[r2SCAN on r2SCAN+rVV10 geometries] TiN(111) with a full NH adlayer extending the nitrogen sublattice, Ti atom (in I3Ti; bonded to 3 I, and to 3 N of the surface) of the adsorbed product of the step N-H* + TiI4 → N-TiI3* + HI, adsorbed at an areal density of 1.08/nm² (remark: an idealized termination; the product may have lower forms): ground-state Bader charge of Ti = 1.88 e, net Bader charge of the core-ionized titanium atom, core-hole charge included = 1.51 e, adsorbate's uptake of Bader electrons in response to core ionisation (overstates the charge transfer) = 1.21
[r2SCAN on r2SCAN+rVV10 geometries] hydroxylated anatase TiO2(001), with 4.7 terminal OH per nm², Ti atom (in Br2HOTi; bonded to O and 2 Br, and to 2 O of the surface) of the adsorbed product of the step O-TiBr3* + H2O → O-TiBr2(OH)* + HBr (earlier: TiBr4 binds at O-H and loses Br as HBr), coverage 0.78 per nm² (remark: the real surface's full reconstruction is left out; the product may have lower forms): ground-state Bader charge of Ti = 2.08 e, net Bader charge of the core-ionized titanium atom, core-hole charge included = 1.83 e, adsorbate's uptake of Bader electrons in response to core ionisation (overstates the charge transfer) = 0.55
[r²SCAN] zirconium disilicide (space group Cmcm), Ti_i migration, cell edges c, a, b in order of increasing length: Bader charge on Ti in the most stable configuration = 0.90 e, m_Ti, lowest-energy state = 0 Bohr magnetons, defect-induced volume change upon relaxation, lowest-energy state = 24.0 Å3, minimum Ti-Si distance in the ground state = 2.33 angstrom, minimum Ti-Zr distance in the ground state = 2.85 angstrom
[r2SCAN on r2SCAN+rVV10 geometries] bare Ti(0001), surface Ti atom (bonded to 9 Ti, and to Cl of the adsorbate; level with the adsorbate-free surface's top heavy atom; one of 5 alike) beside the adsorbed product of the step MoCl5 → MoCl4* + Cl*, coverage 0.84 per nm² (remark: the product may have lower forms): ground-state Bader charge of Ti = 0.06 e, net Bader charge of the core-ionized titanium atom, core-hole charge included = -0.69 e, range of initial-state Ti 2p3/2 core-level shifts among like atoms (max − min) = 0.20 eV
[r²SCAN] trimolybdenum silicide (space group Pm-3n), Ti_i migration: Bader charge on Ti in the most stable configuration = 1.25 e, m_Ti, lowest-energy state = 0 Bohr magnetons, defect-induced volume change upon relaxation, lowest-energy state = 26.3 Å3, minimum Ti-Mo distance in the ground state = 2.46 angstrom, minimum Ti-Si distance in the ground state = 2.69 angstrom